Simulation summary

* Pb3GeS4, sheet: SevenNet-l3i5 (machine-learned potential) (remark: doubtful: the cell and its end members may not have kept one structure) mixing energy relative to isostructural PbS and GeS sheets 23.41 meV/atom